Simulation summary

Formula, Symmetry, Theory, Result
cubic InAuAgPd, "F-43m, cubic", r2SCAN, D(EF) 0.31 per eV per atom
cubic CeNaFr2I6, "Fm-3m, cubic", r²SCAN+U shifted to the HSE06 gap, energy at which direct absorption first reaches 10 per micrometre 6.08 eV; direct absorption coefficient at 589 nm 0.00 per μm; limiting efficiency of a 0.5-micrometre-thick solar cell based on the direct absorption spectrum 0.0 %